Simulation summary

At the transition-state theory on optB88-vdW//r2SCAN+rVV10 level, the reaction Hf(MeCp)2Me2 → C14H19Hf* + H* (by C-H scission; Hf(MeCp)2Me2 = dimethylbis(methylcyclopentadienyl)hafnium) at a full inhibitor layer of aniline (bound by aniline → C6H6N* + ½ H2; 1.9 per nm²) on bare Ru(0001) (1.57 nm² cell, gas at 10 Pa) (remark: not checked against measurements; assumes that the H is carried off; with estimated vibrations) shows a lg(r_net / s⁻¹) per site, competing pathways excluded, T = 150 °C of 4.1, a lg(r_net / s⁻¹) per site, competing pathways excluded, T = 250 °C of 3.8 and a lg(r_net / s⁻¹) per site, competing pathways excluded, T = 350 °C of 2.9.
At the transition-state theory on rev-vdW-DF2//r2SCAN+rVV10 level, the reaction [C2H5O]* + HfCl4 → Cl* + [C2H5O]HfCl3 at a full inhibitor layer of ethanol (bound by EtOH → C2H5O* + ½ H2; 6.7 per nm²) on bare TiN(100) slab (in-plane cell area 1.78 nm², pressure of the gas 10 Pa) (remark: not checked against measurements; from a constrained structure, not a true saddle; in the adsorbed product the ligand only bridges to the surface; the constraint may raise the top; with estimated vibrations) shows a lg(r_net / s⁻¹) per site, competing pathways excluded, T = 150 °C of -20.5, a lg(r_net / s⁻¹) per site, competing pathways excluded, T = 250 °C of -16.8 and a lg(r_net / s⁻¹) per site, competing pathways excluded, T = 350 °C of -14.2.
At the transition-state theory on optB88-vdW//r2SCAN+rVV10 level, the reaction O-H* + MoO2Cl2 → O-MoO2Cl* + HCl at a full inhibitor layer of (dimethylamino)dimethyl(3,3,3-trifluoropropyl)silane (bound by SiMe2(C2H4CF3)(NMe2) + H* → SiC5H10F3* + C2H7N; 2.1 per nm²) on OH-terminated amorphous SiO2 (4.1 OH nm⁻²) (in-plane cell area 1.45 nm², pressure of the gas 10 Pa) (remark: not checked against measurements; an unconfirmed saddle; one patch of a glass that a learned potential made; the slab has a lower form; with estimated vibrations) shows a lg(r_net / s⁻¹) per site, competing pathways excluded, T = 250 °C of -3.2, a lg(r_net / s⁻¹) per site, competing pathways excluded, T = 400 °C of -2.7 and a lg(r_net / s⁻¹) per site, competing pathways excluded, T = 550 °C of -2.3.
According to transition-state theory on optB88-vdW//r2SCAN+rVV10, the reaction O-H* + Ru(PhEt)(Et-chd) → O-Ru(Et-chd)(PhEt·H)* (Ru(PhEt)(Et-chd) = (1-ethyl-1,4-cyclohexadiene)(ethylbenzene)ruthenium) on amorphous Ta2O5 with 4.7 OH per nm² (1.27 nm² cell, gas at 10 Pa) (remark: r2SCAN+rVV10 missed its lab check on sticking probabilities; a lower path may exist; one patch of a glass that a learned potential made; the path runs on past a lower product; the product can fall back, so it assumes a further step that takes 1 s; the slab has a lower form; with estimated vibrations) has a lg(r_net / s⁻¹) per site, competing pathways excluded, T = 150 °C of -8.3, a lg(r_net / s⁻¹) per site, competing pathways excluded, T = 250 °C of -7.2, a lg(r_net / s⁻¹) per site, competing pathways excluded, T = 350 °C of -8.3 and a lg(r_net / s⁻¹) per site, competing pathways excluded, T = 450 °C of -9.4.
At the transition-state theory on HSE06-D3(BJ)//r2SCAN+rVV10 level, the reaction RuH(PhEt)* + H2 → RuH2(PhEt·H)* on Si(100)-(2×1), with one H on each dimer atom, carrying the product of Ru(PhEt)(Et-chd) → Ru(PhEt)* + Et-chd (in-plane cell area 1.18 nm², pressure of the gas 10 Pa) (remark: not checked against measurements; a lower path may exist; the path runs on past a lower product; the precursor's own reaction is doubtful; the product can fall back, so it assumes a further step that takes 1 s; with estimated vibrations) shows a lg(r_net / s⁻¹) per site, competing pathways excluded, T = 150 °C of -20.6, a lg(r_net / s⁻¹) per site, competing pathways excluded, T = 250 °C of -18.5, a lg(r_net / s⁻¹) per site, competing pathways excluded, T = 350 °C of -17.1 and a lg(r_net / s⁻¹) per site, competing pathways excluded, T = 450 °C of -16.0.
At the transition-state theory on optB88-vdW//r2SCAN+rVV10 level, the reaction Ru(EtCp)2 → C14H17Ru* + H* (by C-H scission; Ru(EtCp)2 = bis(ethylcyclopentadienyl)ruthenium) at a full inhibitor layer of (dimethylamino)dimethyl(octyl)silane (bound by SiMe2(nOct)(NMe2) → SiC12H28N* + ½ H2; 1.3 per nm²) on clean Cu(111) (in-plane cell area 1.48 nm², pressure of the gas 10 Pa) (remark: not checked against measurements; an unconfirmed saddle; assumes that the H is carried off; the inhibitors move aside, over an unknown barrier; with estimated vibrations) shows a lg(r_net / s⁻¹) per site, competing pathways excluded, T = 150 °C of -10.2, a lg(r_net / s⁻¹) per site, competing pathways excluded, T = 250 °C of -8.3 and a lg(r_net / s⁻¹) per site, competing pathways excluded, T = 350 °C of -7.1.
At the transition-state theory on optB88-vdW//r2SCAN+rVV10 level, the reaction O-[C3H9Si]* + Ru(EtCp)2 → O-Ru(EtCp)* + [C3H9Si]EtCp (Ru(EtCp)2 = bis(ethylcyclopentadienyl)ruthenium) at a full inhibitor layer of (dimethylamino)trimethylsilane (bound by SiMe3(NMe2) + H* → SiC3H9* + C2H7N; 3.1 per nm²) on hydroxylated m-HfO2(-111) (2.3 terminal OH/nm², 2.3 bridging OH/nm²) (in-plane cell area 1.31 nm², pressure of the gas 10 Pa) (remark: not checked against measurements; crowded by its periodic images; from a constrained structure, not a true saddle; the final products' energy is unknown; with estimated vibrations) shows a lg(r_net / s⁻¹) per site, competing pathways excluded, T = 150 °C of -62.4, a lg(r_net / s⁻¹) per site, competing pathways excluded, T = 250 °C of -50.7 and a lg(r_net / s⁻¹) per site, competing pathways excluded, T = 350 °C of -42.8.
At the transition-state theory on optB88-vdW//r2SCAN+rVV10 level, the reaction [C4H9S]* + MoCp2H2 → H* + [C4H9S]MoH(C5H5)2 (MoCp2H2 = bis(cyclopentadienyl)dihydridomolybdenum) at a full inhibitor layer of butanethiol (bound by BuSH → C4H9S* + ½ H2; 6.1 per nm²) on clean W(110) (in-plane cell area 1.48 nm², pressure of the gas 10 Pa) (remark: not checked against measurements; from a constrained structure, not a true saddle; the final products' energy is unknown; with estimated vibrations) shows a lg(r_net / s⁻¹) per site, competing pathways excluded, T = 150 °C of -74.1, a lg(r_net / s⁻¹) per site, competing pathways excluded, T = 250 °C of -60.1 and a lg(r_net / s⁻¹) per site, competing pathways excluded, T = 350 °C of -50.6.